Calculated properties

Within r2SCAN+rVV10, the P4/nmm ZrSiSe (001)/P6$_{3}$/mmc Ti$_{3}$AlC$_{2}$ (0001) interface is found to have a work per unit area to separate the interface into two free surfaces of 2.99 J m⁻², a closest atomic contact across the interface of 2.55 Å and a ΔΦ (film relative to the substrate) of 0.17 eV.